formula, theory, remark, adsorption free energy in the harmonic approximation at 200 °C and 10 Pa [eV], adsorption free energy in the harmonic approximation at 300 °C and 10 Pa [eV], adsorption free energy in the harmonic approximation at 400 °C and 10 Pa [eV]
AlH2Cp adsorbed on Al-terminated D023-ZrAl3(110), optB88-vdW//rev-vdW-DF2, the same calculation in rev-vdW-DF2 missed its lab check on binding energies, -1.02, -0.74, -0.46